Computed values

Within HISS, a (100) slab of AlGa<sub>3</sub>Ba (around 11 Å in thickness) (remark: doubtful) is found to have a DOS within ~0.2 eV of E<sub>F</sub> of 0.396 states/eV per atom.

Cd substituting for Al (12-fold site) in IrCuAl2 (Cmme) (1 in 24) was studied in LDA (remark: doubtful: it includes the strain energy of another functional's geometry), where its energy of substitution equals 1.50 eV.

Within evGW0@PBEsol, monoclinic Sn<sub>3</sub>Ge<sub>5</sub>Se<sub>8</sub> (Cm, No. 8) is found to have a theoretical energy band gap of 1.15 eV.

Cd2Hg2STe3 (R3m) was studied in r2SCAN, where its unit cell dimension a equals 4.538 Å, its c lattice constant equals 44.27 Å, its volumetric mass density equals 6.566 g cm⁻³, its nearest-neighbor distance averaged over all atoms equals 2.730 Å and its shortest nearest-neighbor distance equals 2.535 Å.

A neutral oxygen monovacancy (V<sub>O</sub>) in cubic antiperovskite AuRb<sub>3</sub>O (40 atoms/cell) was studied in PBEsol (remark: doubtful), where its total magnetic moment per cell equals 0.157 Bohr magnetons and its largest on-site spin moment equals 0.004 Bohr magnetons.

Within TM, the (100) surface of MgZn2Al2 (I4/mmm) (5.8 Å film) is found to have a workfunction of 4.14 eV.

The (11-20) surface of trigonal GaInNAs (P3m1, No. 156) (7.5 Å slab) was studied in PBEsol, where its surface energy equals 0.54 J/m^2.

tetragonal Au<sub>4</sub>TiMg (P4/mmm, No. 123) was studied in r2SCAN, where its DOS within ~0.2 eV of E<sub>F</sub> equals 0.605 states/eV per atom.

Within LDA, tetragonal SnS<sub>2</sub> (P4<sub>2</sub>/nmc, No. 137) is found to have an arithmetic mean of the Voigt and Reuss shear moduli of 17.37 GPa, a Hill Young's modulus E<sub>H</sub> of 45.09 GPa, a single-crystal elastic constant C11 of 111.9 GPa, a single-crystal elastic constant C12 of 10.56 GPa, a single-crystal elastic constant C13 of 24.88 GPa and a single-crystal elastic constant C33 of 34.04 GPa.

Within MS1, a neutral lithium interstitial (Li<sub>i</sub>) in trigonal RbGeSbBr<sub>6</sub> (P312, No. 149) (vs. pure elements, 27 atoms/cell) (remark: doubtful: it includes the strain energy of another functional's geometry) is found to have a ΔE<sub>f</sub> of -0.53 eV.

rhombohedral Al<sub>8</sub>MgSr<sub>3</sub> (R3m, No. 160) was studied in r2SCAN, where its unit cell dimension a equals 5.740 Å and its c lattice constant equals 28.15 Å.

orthorhombic Bi<sub>3</sub>Nb<sub>4</sub>Sc<sub>4</sub>As (Amm2, No. 38) was studied in PBEsol, where its DOS within ~0.4 eV of E<sub>F</sub> equals 0.718 states/eV per atom and its mixing enthalpy with respect to I4/mmm ScNbBi and I4/mmm ScNbAs equals 33.40 meV/atom.

Bi substituting for Sb (site 1 of 3) in SbTe (P-3m1) (1 in 24) was studied in r²SCAN+D3(BJ), where its unit cell dimension a equals 4.301 Å, its c lattice constant equals 24.27 Å, its mean distance between the dopant and its 6 nearest neighbours equals 3.135 Å and its relative change in volume per atom equals 0.370 %.

rhombohedral YLi<sub>2</sub>RbCl<sub>6</sub> (R-3, No. 148) was studied in MACE-MPA-0 (machine-learned potential) (remark: without LO-TO splitting), where its maximum zone-center phonon frequency (no LO-TO splitting) equals 326 cm-1.

Within LDA, Pb4Sn4Se2Te5S (C2/m) (remark: doubtful: it includes the strain energy of another functional's geometry) is found to have a formation energy per atom of -0.33 eV atom⁻¹.

Within r2SCAN, substitutional silver on the platinum site (Ag<sub>Pt</sub>) in trigonal Ga<sub>2</sub>ZnPt<sub>2</sub> (P-3m1, No. 164) (x_Ag = 8.33%) is found to have a unit cell dimension a of 4.266 Å, a c lattice constant of 5.170 Å, a mean distance between the dopant and its 11 nearest neighbours of 2.771 Å and a relative change in volume per atom of 0.872 %.

Within PBEsol+DMFT, rhombohedral TiHf<sub>3</sub>Te<sub>8</sub> (R-3m, No. 166) is found to have a largest long-lived d-shell local moment in the paramagnetic state of 0.188 Bohr magnetons, a largest instantaneous d-electron local moment of 1.528 Bohr magnetons and a quasiparticle mass enhancement of 1.093.

Within WC, orthorhombic Pt<sub>5</sub>Zn<sub>3</sub>V (Imm2, No. 44) (remark: doubtful: it includes the strain energy of another functional's geometry) is found to have a mixing enthalpy with respect to I4/mmm VZn<sub>8</sub> and I4/mmm VPt<sub>8</sub> of -236.2 meV/atom.

Within optB88-vdW, the (11-20) surface of hexagonal Al<sub>5</sub>Ga (P-6m2, No. 187) (5.7 Å slab) is found to have a DOS within ~0.2 eV of E<sub>F</sub> of 0.385 states/eV per atom.

Within GW (G0W0@r²SCAN), monoclinic As<sub>2</sub>Se<sub>3</sub> (C2/m, No. 12) is found to have a theoretical largest gap near E<sub>F</sub> of 0.974 eV and a theoretical gap between the highest occupied and lowest unoccupied levels of 0.974 eV. Experimentally, As2Se3 (phase not stated) has an optical gap of 1.78 eV (single crystal, 298 K, photon energy where absorption coefficient is 100 cm-1).

Within PBEsol, a neutral O vacancy (next to 1 Ag, 1 Ni and 2 Pt) in AgNiPtO4 (Imma) (28-atom cell, from the pure elements) is found to have a ΔE<sub>f</sub> of 1.76 eV.

The (10-10) surface of 211 MAX phase AlTa<sub>2</sub>C (5.3 Å slab) was studied in HSEsol+SOC, where its workfunction equals 4.40 eV.

Within r2SCAN, orthorhombic Sn<sub>2</sub>PbCaTe<sub>2</sub>S<sub>2</sub> (Imma, No. 74) (remark: doubtful: the cell and its end members may not have kept one structure) is found to have a mixing enthalpy with respect to Imma CaPbSn<sub>2</sub>Te<sub>4</sub> and Imma CaPbSn<sub>2</sub>S<sub>4</sub> of 92.02 meV/atom.

Within HSE06, a neutral F vacancy (site 2 of 3) in AgCu4F8 (C2/m) (26-atom cell, from the pure elements) (remark: doubtful: it includes the strain energy of another functional's geometry) is found to have a ΔE<sub>f</sub> of 3.31 eV.